Simulation summary

At the rVV10 level, As4 Mo1 Nb1 in P2/m, No. 10 (1/1 superlattice) (remark: doubtful: it includes the strain energy of another functional's geometry) shows a formation energy of -0.25 eV/atom.
According to r²SCAN, Ni1 Pt1 Ti6 in Pm-3, No. 200 (1/1 superlattice) has a formation energy of -0.43 eV/atom.